Simulation summary

Σ33 [1-10](554) symmetrical tilt grain boundary in body-centered cubic molybdenum by RPBE (remark: the same calculation in r2SCAN missed its lab check) => σ_GB (grain boundary energy) 1.904 J/m²